compound & system & functional & remark & thermodynamic charge-state transition energy (+2/+1) measured from the valence band top of amorphous Al$_2$O$_3$ [eV] \\
\hline
vacant O site near the boundary between non-crystalline Al$_2$O$_3$ and non-crystalline SiO$_2$ & z = 0.5 Å into amorphous SiO$_2$, with z = 0 at interface 1 & HSE06 & one site in one model; a metastable level; includes a wider rearrangement of the stack; this method missed its lab check & 3.52 \\